Calculations on substitutional N at the O site in amorphous InGaZnO₄ (Fermi level at the conduction band edge, reference states ½N₂ and ½O₂, oxygen site with original nearest neighbors Ga (1.92 Å) and Zn (1.94, 1.99, 2.06 Å)) with DFT-r2SCAN (remark: a learned potential made the glass; not checked against measurements, and a related check on crystals missed; a single hole may be bound too weakly; one site in one model) yield a formation energy in charge state 0 of 4.63 eV.